First-principles data

crystal, space group, method, E_surf [J/m^2]
CNS2F5 (03-1), P-1, r2SCAN+rVV10, 0.12